Compound  Case  Theory  Remark  Result
reaction SiN(CH3)2* → N(CH3)2* + Si* on Si-terminated C49-TiSi2(021) (axes a < c < b)  -  harmonic transition-state theory on optB88-vdW//rev-vdW-DF2  the same calculation in rev-vdW-DF2 missed its lab check on barriers  base-10 logarithm of the forward reaction rate constant in s⁻¹ at 200 °C 5.6; base-10 logarithm of the forward reaction rate constant in s⁻¹ at 300 °C 6.7; base-10 logarithm of the forward reaction rate constant in s⁻¹ at 400 °C 7.4; log10 of the reverse rate coefficient in s⁻¹ per surface site at 300 °C, for unit coverages of the reacting species 6.7
reaction Ru(Me-amd)2(CO)2* → Ru(CH3NC(CH2)NCH3)(Me-amd)(CO)2* + H* on Ru(10-11)  Me-amd: N,N'-dimethylacetamidinate  harmonic transition-state theory on r2SCAN+rVV10//rev-vdW-DF2  the same calculation in rev-vdW-DF2 missed its lab check on barriers  base-10 logarithm of the forward reaction rate constant in s⁻¹ at 200 °C 11.7; base-10 logarithm of the forward reaction rate constant in s⁻¹ at 300 °C 12.0; base-10 logarithm of the forward reaction rate constant in s⁻¹ at 400 °C 12.2; log10 of the reverse rate coefficient in s⁻¹ per surface site at 300 °C, for unit coverages of the reacting species 5.6; log10 of the reaction probability per incident gas molecule at 300 °C 0.0
surface step N2H4* + F* → NH2NH* + HF* on an Ir(111) slab carrying 7.8 preadsorbed F atoms per nm²  cell cross-section 1.03 nm^2  harmonic transition-state theory on rev-vdW-DF2  this method missed its lab check on clean surfaces' barriers; a lower minimum lies just before the saddle; may be too fast, as any rise to the separated fragments isn't counted  200 °C forward rate constant per site at unit coverages, log10(k/s⁻¹) 8.1; 300 °C forward rate constant per site at unit coverages, log10(k/s⁻¹) 9.0; 400 °C forward rate constant per site at unit coverages, log10(k/s⁻¹) 9.6
the reaction Mo(cyclo[CCHCHCHCH])(Cp)* → Mo(Cp)* + cyclo[CCHCHCHCH]* on Mo(111)  -  harmonic transition-state theory on rev-vdW-DF2  this method missed its lab check on barriers  base-10 logarithm of the forward reaction rate constant in s⁻¹ at 200 °C 5.7; base-10 logarithm of the forward reaction rate constant in s⁻¹ at 300 °C 7.0; base-10 logarithm of the forward reaction rate constant in s⁻¹ at 400 °C 8.0; log10 of the reverse rate coefficient in s⁻¹ per surface site at 300 °C, for unit coverages of the reacting species 2.4
cleavage of chlorine from surface-bound MoCl5, with MoCl4 and Cl both staying adsorbed, on Mo3Si(110) terminated by silicon  -  harmonic transition-state theory on rev-vdW-DF2  this method missed its lab check on barriers; the saddle has no imaginary mode on a rigid slab; it probably has a faster way to split  base-10 logarithm of the forward reaction rate constant in s⁻¹ at 200 °C 10.9; base-10 logarithm of the forward reaction rate constant in s⁻¹ at 300 °C 11.2; base-10 logarithm of the forward reaction rate constant in s⁻¹ at 400 °C 11.5; log10 of the reverse rate coefficient in s⁻¹ per surface site at 300 °C, for unit coverages of the reacting species 7.1; log10 of the reaction probability per incident gas molecule at 300 °C 0.0
*AlI3 + *CuCl → *AlClI3 + *Cu on Al-terminated θ-phase CuAl2(001)  -  harmonic transition-state theory on r2SCAN+rVV10//rev-vdW-DF2  the same calculation in rev-vdW-DF2 missed its lab check on barriers; further bonds break past the saddle  200 °C forward rate constant per site at unit coverages, log10(k/s⁻¹) 12.2; 300 °C forward rate constant per site at unit coverages, log10(k/s⁻¹) 12.4; 400 °C forward rate constant per site at unit coverages, log10(k/s⁻¹) 12.5
surface reaction CH4(a) → CH3(a) + H(a) on Rh(111) at a pre-existing CH3 coverage of 7.9 nm⁻²  cell cross-section 1.01 nm^2  harmonic transition-state theory on r2SCAN+rVV10//rev-vdW-DF2  the same calculation in rev-vdW-DF2 missed its lab check on clean surfaces' barriers; the barrier may be too high, as the path starts above the reactants' lowest state; the layer rearranges into a higher form than its reference, and a lower one may exist; the search may have missed a lower arrangement of the layer; the slab's lower magnetic state isn't used  base-10 logarithm of the forward reaction rate constant in s⁻¹ at 200 °C -5.4; base-10 logarithm of the forward reaction rate constant in s⁻¹ at 300 °C -2.8; base-10 logarithm of the forward reaction rate constant in s⁻¹ at 400 °C -1.0; log10(s_r) at 300 °C, with s_r the reactive sticking coefficient without blocking by the layer -14.4
reaction Co(Me-amd)2* + H* → Co(Me-amd)* + HMe-amd* on Al/Co-terminated CoAl(110)  HMe-amd: N,N'-dimethylacetamidine, Me-amd: N,N'-dimethylacetamidinate  harmonic transition-state theory on optB88-vdW//rev-vdW-DF2  the same calculation in rev-vdW-DF2 missed its lab check on barriers; the saddle has no imaginary mode on a rigid slab; the program warned about an electronic state; the saddle is only one stage's, and another may be higher; DFT didn't follow the whole path  200 °C forward rate constant per site at unit coverages, log10(k/s⁻¹) -9.3; 300 °C forward rate constant per site at unit coverages, log10(k/s⁻¹) -5.5; 400 °C forward rate constant per site at unit coverages, log10(k/s⁻¹) -2.9; log10 of the reverse rate coefficient in s⁻¹ per surface site at 300 °C, for unit coverages of the reacting species 0.3
ligand dissociation step Al(CH3CH(CH3)O)(C2H5)_ads → Al(CH3CH(CH3)O)_ads + C2H5_ads on the Al-terminated Al3Ti(110) slab  -  harmonic transition-state theory on r2SCAN+rVV10//rev-vdW-DF2  the same calculation in rev-vdW-DF2 missed its lab check on barriers  base-10 logarithm of the forward reaction rate constant in s⁻¹ at 200 °C 3.3; base-10 logarithm of the forward reaction rate constant in s⁻¹ at 300 °C 5.2; base-10 logarithm of the forward reaction rate constant in s⁻¹ at 400 °C 6.4; log10 of the reverse rate coefficient in s⁻¹ per surface site at 300 °C, for unit coverages of the reacting species 13.0
reaction SiH2F2(a) → SiHF2(a) + H(a) on δ-Ni2Si(100), Ni termination, b < a < c axis convention  -  harmonic transition-state theory on optB88-vdW//rev-vdW-DF2  the same calculation in rev-vdW-DF2 missed its lab check on barriers; it probably has a faster way to split  base-10 logarithm of the forward reaction rate constant in s⁻¹ at 200 °C 12.2; base-10 logarithm of the forward reaction rate constant in s⁻¹ at 300 °C 12.4; base-10 logarithm of the forward reaction rate constant in s⁻¹ at 400 °C 12.5; log10 of the reverse rate coefficient in s⁻¹ per surface site at 300 °C, for unit coverages of the reacting species 12.5; log10 of the reaction probability per incident gas molecule at 300 °C 0.0
the reaction cyclo[CCCHCHCH]* → CCHCHCHC* on Si-terminated NiSi2(111)  -  harmonic transition-state theory on RPBE//rev-vdW-DF2  -  base-10 logarithm of the forward reaction rate constant in s⁻¹ at 200 °C -12.7; base-10 logarithm of the forward reaction rate constant in s⁻¹ at 300 °C -8.0; base-10 logarithm of the forward reaction rate constant in s⁻¹ at 400 °C -4.8
CH3CCCCH2* dissociation to CH2CCCCH2* + H* on the CoSi2(110) surface exposing both Co and Si  -  harmonic transition-state theory on RPBE//rev-vdW-DF2  -  base-10 logarithm of the forward reaction rate constant in s⁻¹ at 200 °C 3.0; base-10 logarithm of the forward reaction rate constant in s⁻¹ at 300 °C 4.7; base-10 logarithm of the forward reaction rate constant in s⁻¹ at 400 °C 5.9; log10 of the reverse rate coefficient in s⁻¹ per surface site at 300 °C, for unit coverages of the reacting species 10.2
splitting of adsorbed CHNH2 into adsorbed CHNH and one hydrogen adatom on the silicon-terminated (10-11) plane of hexagonal MoSi2  -  harmonic transition-state theory on rev-vdW-DF2  this method missed its lab check on barriers  base-10 logarithm of the forward reaction rate constant in s⁻¹ at 200 °C 4.8; base-10 logarithm of the forward reaction rate constant in s⁻¹ at 300 °C 6.3; base-10 logarithm of the forward reaction rate constant in s⁻¹ at 400 °C 7.3; log10 of the reverse rate coefficient in s⁻¹ per surface site at 300 °C, for unit coverages of the reacting species -0.4
bond scission in MoO2(NH3)Br2* to give MoO2Br2* and NH3* on a β-Mo2N(001) slab terminated by Mo and N atoms  -  harmonic transition-state theory on rev-vdW-DF2  this method missed its lab check on barriers  base-10 logarithm of the forward reaction rate constant in s⁻¹ at 200 °C 4.9; base-10 logarithm of the forward reaction rate constant in s⁻¹ at 300 °C 6.5; base-10 logarithm of the forward reaction rate constant in s⁻¹ at 400 °C 7.6
reaction ZrCpCl2* → ZrCl2* + (Cp)* on Si-terminated ZrSi2(021) (axes c < a < b)  -  harmonic transition-state theory on rev-vdW-DF2  this method missed its lab check on barriers; close to its periodic image, so may depend on the cell's size; the barrier may be too low, as DFT didn't follow the whole path; a much lower path may exist  base-10 logarithm of the forward reaction rate constant in s⁻¹ at 200 °C -8.1; base-10 logarithm of the forward reaction rate constant in s⁻¹ at 300 °C -4.4; base-10 logarithm of the forward reaction rate constant in s⁻¹ at 400 °C -1.8; log10 of the reverse rate coefficient in s⁻¹ per surface site at 300 °C, for unit coverages of the reacting species 4.1
the reaction TiCpCl3* + AlI2* → TiCpCl2* + AlClI2* on Al-terminated γ-TiAl(110)  -  harmonic transition-state theory on rev-vdW-DF2  this method missed its lab check on barriers; the saddle is only one stage's, and another may be higher; DFT didn't follow the whole path; further bonds break past the saddle  200 °C forward rate constant per site at unit coverages, log10(k/s⁻¹) 10.1; 300 °C forward rate constant per site at unit coverages, log10(k/s⁻¹) 10.5; 400 °C forward rate constant per site at unit coverages, log10(k/s⁻¹) 10.8; log10 of the reverse rate coefficient in s⁻¹ per surface site at 300 °C, for unit coverages of the reacting species 3.4